DFT results

Compound; Space group; System; Method; Remark; Result
amorphous-phase Nb2O5; -; reaction Nb-O + CH3OH → Nb-OCH3 + H-O of one molecule with one Nb-O bond, single typical site: bond length 1.83 Å, Nb under attack with 5 O neighbors, departing O with 2 Nb neighbors and a bond angle of 136°; r²SCAN on r²SCAN+rVV10 geometries; "barely checked against measurements; a learned potential made the glass; other bonds change too; probably about 0.2 eV too low, to judge by coupled cluster on molecules; the search is unsure in glasses with a metal; includes the molecule's move from another atom, where it may react more easily; the attacked bond doesn't fully break; the search may have missed a lower form"; barrier to reaction from the molecule's energetically most favourable state beside the bond 0.97 eV
reaction Rh(MeCp)(chd)* → Rh(cyclo[CH2CHCHCHCHCH])(MeCp)* + H* on Rh(211); -; chd: 1,3-cyclohexadiene; harmonic transition-state theory on optB88-vdW//rev-vdW-DF2; "the same calculation in rev-vdW-DF2 missed its lab check on barriers; an adsorbate's ring lies on the surface, and has nearly left its metal; DFT didn't follow the whole path"; "log₁₀ of the forward rate constant kf (s⁻¹) at 200 °C 12.3; log₁₀ of the forward rate constant kf (s⁻¹) at 300 °C 12.4; log₁₀ of the forward rate constant kf (s⁻¹) at 400 °C 12.5"
bare (0001) surface of α-Al2O3; -; etch step PF3(g) → F (on 1 Al) + PF2 (on 1 Al and 1 O), with the surface's Al-O parted (PF3 breaking its P-F bond), lateral cell size: 1.37 nm²; rev-vdW-DF2//r²SCAN+rVV10; not checked against measurements; "E(TS) − E(adsorbed reactants) 0.19 eV; TS energy relative to isolated reactants -0.54 eV; ΔE‡_rev 1.43 eV"
O vacancy with added OH near the interface of nitrided SiO2 on the polar faces of 4H-SiC; -; 0.9 Å past interface 1 into nitrided amorphous SiO2 on the 4H-SiC(0001) Si face; HSE; one site in one model; net spin magnetic moment in charge state +1 0.00 μB
amorphous indium zinc oxide with an atomic In:Zn ratio of 1:1; -; "Zn atom (bonded to 4 O; 3.90 Å from the defect) at an O vacancy (charge +2; the missing O was bonded to 4 In; nearest metals In at 2.3 Å, In at 2.5 Å, In at 2.7 Å, In at 2.8 Å and Zn at 3.1 Å)"; r²SCAN; "not checked against measurements; a learned potential made the glass; includes a lasting rearrangement of the glass; without the cell's charged background, about 0.2 eV higher per unit of positive charge; with the core hole its sign may differ"; "initial-state Zn 1s core-level shift (CLS) from the mean Zn binding energy in the defect-free film -0.15 eV; Zn 1s binding energy shift in the initial-state approximation, relative to the same atom without the defect -0.33 eV"
initially bare α-MoO3(010), after replacing 3.1 O per nm² by S; -; reaction O(surface) + H2S(g) → S(surface) + H2O(g), in-plane supercell area: 1.29 nm2; r²SCAN+rVV10; "not checked against measurements; the slab may be too thin"; "average reaction energy from zero to this coverage -0.13 eV; mean energy of reaction for raising the coverage from 1.5 per nm² to this value -0.13 eV"
Sn on Ga's site with added H near the interface of amorphous SiO2 on β-Ga2O3(-201); -; 2.6 Å into β-Ga2O3 from interface 1; HSE; "one site in one model; a metastable level; its depth differs with its charge; this method missed its lab check"; (+2/+1) charge transition level above the VBM of β-Ga2O3 3.74 eV
Cl substituting for Al at the Σ5 (210)[001] symmetric tilt grain boundary in L12 Al3Sc; -; substituting for Al 1.5 Å from the boundary plane, one solute atom per 1.12 nm²; r²SCAN; not checked against measurements; solute segregation energy, referenced to a substitutional site in bulk Al3Sc (negative values favour segregation) -1.52 eV
La2O3(0001) (hexagonal, bare surface); -; reaction LaCl3(py)* + 3 H* (on O) → La vacancy holding 3 H + LaCl3(py)(g) (py = pyridine) at a top La atom (originally bonded to 6 O), in-plane supercell area: 1.20 nm2; r²SCAN+rVV10; "not checked against measurements; a state may be metastable"; E_des of the etch product 4.53 eV
slab model of the monoclinic Hf0.5Zr0.5O2 (111) surface (P21/c, free-standing, 6 cation layers); -; Hf and Zr in alternate planes, bare, 2 La on Hf sites and 1 O vacancy per 49 Å² cell, dopants in the second cation layer; r²SCAN+rVV10; not checked against measurements; "average effective coordination number (ECN) of lanthanum atoms 7.15; ⟨d_bond⟩ of La 2.447 Å; average atoms-in-molecules (AIM) charge on lanthanum 2.16 e; closest La···La contact distance 3.64 Å; closest La-to-O-vacancy distance 3.51 Å; change in bond vectors far from the dopant atoms (mean) 0.07 Å"
NbC; Fm-3m; V migration by the vacancy mechanism, on Nb's site, paired with a vacancy of Nb; PBEsol on r²SCAN geometries; "the same calculation in r2SCAN missed its lab check; the ideal crystal is unstable in this method"; Ea for diffusion at constant cv 4.78 eV
oxygen vacancy (V_O) close to the interface of ZnO(11-20) with amorphous Al2O3; -; 2.3 Å into the ZnO from interface 1, total charge 0, reaction: the O vacancy + H2 → 2 H on its cations; r²SCAN+rVV10; "one path at one site in one model; more than one step, with one saddle converged; not checked against measurements"; "Ea,fwd 0.23 eV; activation energy for the reverse reaction, Ea,r 1.35 eV"
tantalum diboride; P6/mmm; germanium diffusing by the vacancy mechanism, on the Ta sublattice, in a pair with one Ta vacancy; optB86b-vdW on r²SCAN geometries; not checked against measurements; Eb(solute–vacancy), with Eb > 0 for attraction 0.06 eV
Si(111)–OH (one Si–OH bond on each surface Si); -; "Cl atom (in Cl2MoO2; bonded to Mo; one of 2 alike) of reacted MoO2Cl2 (split into Cl2MoO (on O) and O (on Si)), coverage 0.87 × 10¹⁴ cm⁻²"; r²SCAN on r²SCAN+rVV10 geometries; "an idealized termination; other products may be lower"; "ground-state Bader charge of Cl -0.57 e; net Bader charge of the core-ionized chlorine atom, core-hole charge included 0.08 e; number of electrons gained by the adsorbate on core-hole formation from Bader analysis, which overestimates the charge transfer 0.22; range of initial-state Cl 2p3/2 core-level shifts among like atoms (max − min) 0.33 eV"
CH2CHCHC(ads) → CHCHCHC(ads) + H(ads) on the Ir(100) surface; -; -; optB88-vdW//rev-vdW-DF2; not checked against measurements; reaction energy with each species adsorbed separately -0.33 eV
diamond-cubic Ge; Fd-3m; C on Ge's site next to N on Ge's site, net spin 1 μB at charge -2 and 0 μB at charge -3; HISS + one-dimensional multiphonon theory with HSE06 coupling; "it has rearranged away from the named sites; one charge is never the lowest (negative U); such values missed their lab check badly, and real capture can be far faster"; electron-capture cross section of the -2 charge state at room temperature, direct multiphonon process 1.3e-16 cm²
layered hexagonal (held flat) Zn0.67Mg0.33O with La on 4.17% of the cation sites and compensating vacancies on 2.08% of the cation sites; -; stress-free, one quasi-random Zn29Mg16La2O48 cell; r²SCAN; not checked against measurements; "cell length a 3.479 Å; lattice constant c 4.404 Å"
monoclinic ZrO2; P21/c; Os on Zr's site, charge +3, spin 1/2, about C1 symmetry, nucleus: Os with 7 O at 1.82 to 2.20 Å, part of the defect and with the most spin; HSE; "transition-metal guests' couplings missed their lab check; the orbital term is left out, and may be large; the isotropic part lacks core polarization; in a test radical the isotropic part was over 25% off the all-electron value"; b(¹⁸⁹Os) (with A∥ = a + 2b) 79.5 MHz
bare Pt(111); -; "C atom (in C6H18HfN3; bonded to 3 H and N; one of 6 alike) of the adsorbed product of the step Hf(NMe2)4 → Hf(NMe2)3* + NMe2*, coverage 0.94 per nm²"; r²SCAN ΔSCF on r²SCAN+rVV10 geometries; "not checked against measurements; the program warned about the relaxation's electronic state; the product may have lower forms"; initial-state part of the C 1s shift (relative to C bonded to 3 H and N in gaseous Hf(NMe2)4, a mean over 8 such atoms, after adding the adsorbate-free surface's work function) 1.88 eV
beryllium selenide; F-43m; tensile loading in the [110] direction, uniaxial stress state; r²SCAN; -; "[001] lateral strain at a longitudinal tensile strain of 15% -6.3 %; [001] lateral strain at a longitudinal tensile strain of 17.5% -7.3 %; [001] lateral strain at a longitudinal tensile strain of 20% -8.4 %; [001] lateral strain at a longitudinal tensile strain of 22.5% -9.5 %; [001] lateral strain at a longitudinal tensile strain of 25% -10.4 %; [001] lateral strain at a longitudinal tensile strain of 27.5% -11.5 %"
H2F3⁻-induced Si–O bond breaking in the oxidized-SiGe model compound Si(OH)3-OGe(OH)3 in water; -; 3 added explicit waters, c(etchant) = 1 mol/L, along the associative path; r²SCAN-D4/SMD//B3LYP-D4; "this method missed its lab check; the change with temperature is unreliable"; log10(k_Eyring/s⁻¹) per bond at 80 °C with 1 mol/L etchant 6.6
ZrSiO4; I41/amd; F on O's site next to a vacancy of Si, in its lowest form at each charge; DD-r²SCAN; not checked against measurements; "relaxation volume of the defect with charge -3, electron chemical potential at the VBM 9.5 Å³; trace of the relaxation volume tensor for q = -3, EF at the CBM -3.4 Å³; sensitivity of the defect formation energy to biaxial tensile strain in the (001) plane, charge state -3, electron chemical potential at the VBM -111 meV/%; minimum ∂E_form/∂ε over orientations, uniaxial tension along [100] with lateral relaxation, charge state -3, Fermi level at Ev -67 meV/%; upper limit over orientations of the formation energy vs. tensile strain slope, uniaxial stress along [100], charge -3, Fermi energy at the valence band edge -38 meV/%"
w-aluminum nitride; -; nitrogen self-interstitial complexed with substitutional yttrium on the aluminum site, charge +1, spin 1, about C1 symmetry, nucleus: N with 4 Al at 1.84 to 1.91 Å, 2.89 Å from the atom with the most spin; HSE; -; p-projected spin magnetization within the atom's PAW sphere 0.019 electrons
a-InGaZnO (In:Ga:Zn = 5:1:6); -; "Zn atom (bonded to 3 O and 1 H; to 4 O without the defect; 1.89 Å from the defect) at an O vacancy holding one H (charge +1; as H on metal; the missing O was bonded to 4 Zn; nearest metals Zn at 1.9 Å, Zn at 1.9 Å, Zn at 1.9 Å, Zn at 2.2 Å and Ga at 3.4 Å)"; HSE06 on r²SCAN geometries; "such values missed their lab check; a learned potential made the glass"; ⁶⁷Zn quadrupole coupling constant (C_Q) 25.0 MHz